## the first transition state in the aqueous cleavage of the Ti-N bond of Ti(OH)3-NHTi(OH)3 (a cluster model of the oxidised surface of a nitride of Ti) by HF, 3 further explicit waters, etchant at 1 mol/L, a path on which the metal first binds the new group; at this point: Ti-F forms
ωB97M-V/SMD//B3LYP-D4 results
Wiberg bond order (WBO) of the titanium–nitrogen bond to the leaving group: 0.42
charge of the central Ti in Knizia's intrinsic atomic orbital scheme: 1.38 e
IAO charge on the leaving N: -0.93 e
WBI of the forming Ti–F bond: 0.15

## clean (2 × 1) Si(001) surface, band of the Ge-H stretch of GeH bonded to three Si (one mode per cell) at the reacting site after the step AsH3(g) → AsH2* + H* (at neighbouring atoms of two dimers in one row (bare Ge and bare Ge)), 2.4 nm² cell
rev-vdW-DF2 results
remark: the product may have lower forms
harmonic frequency: 1996 cm⁻¹

## rock salt GaN with Ca on 12.5% of the cation sites and compensating vacancies on 4.17% of the N sites, stress-free, one quasi-random Ga42Ca6N46 cell
r2SCAN+rVV10 results
effective coordination of Ga atoms: 4.3
mean interatomic distance from Ga to its bonded neighbors: 2.020 Å
effective coordination of Ca atoms: 5.8
mean interatomic distance from Ca to its bonded neighbors: 2.417 Å
effective coordination of N atoms: 4.2
mean interatomic distance from N to its bonded neighbors: 2.033 Å

## 4H-silicon carbide, carbon vacancies, 4H polytype, hexagonal (h) C site, charge +2, no free-carrier scattering, 1e20 defects/cm³, averaged over directions
HSE06 (partly with r2SCAN force constants) + T-matrix and Boltzmann transport results
remark: the same calculation in r2SCAN missed its lab check on dopants that give free carriers; the defect's scattering is probably a little low; from a small supercell, whose images affect the defect strongly; a lower structure may have been missed; this charge state may not be the stable one
lattice thermal conductivity κ_L at 300 K for a boundary mean free path of 20 nm: 25.0 W m-1 K-1
lattice thermal conductivity κ_L at 300 K for a boundary mean free path of 100 nm: 50.8 W m-1 K-1
lattice thermal conductivity κ_L at 300 K for a boundary mean free path of 1000 nm: 87.3 W m-1 K-1

## intergranular diffusion of Sb along the Σ5 (310)[001] symmetrical tilt boundary in fcc Cu
GGA-PBEsol results
remark: the same calculation in r2SCAN missed its lab check; may depend on the cell's width
migration barrier of the Sb_Cu–V_Cu complex in the [13̄0] direction: 1.32 eV

## sapphire (alumina), Cr_Al, net spin 1 μB at charge +2 and 2 μB at charge +1
DD-r2SCAN results
remark: such values missed their lab check
emission linewidth at 0 K for electron capture by the +2 charge state: 0.79 eV

## the reaction MoOBr* → MoO* + Br* on Si-terminated hexagonal MoSi2(10-11)
harmonic transition-state theory on RPBE//rev-vdW-DF2 results
remark: the surface itself rearranges
decadic logarithm of the forward rate coefficient in s⁻¹ at 200 °C: 4.2
decadic logarithm of the forward rate coefficient in s⁻¹ at 300 °C: 5.7
decadic logarithm of the forward rate coefficient in s⁻¹ at 400 °C: 6.7
log10 k_b (s⁻¹ per site, unit coverages) at 300 °C: 8.9

## gas-phase reaction TaH(OEt)4 → Ta(OEt)3 + EtOH
ωB97M-V//PBE0-D3(BJ) results
remark: not checked against measurements
ΔH(298 K) of reaction: 242.7 kJ mol⁻¹
ΔG_r at 298 K and 1 bar: 182 kJ mol⁻¹
ΔG_r at 500 K and 1 bar: 139 kJ mol⁻¹
ΔG_r at 700 K and 1 bar: 98 kJ mol⁻¹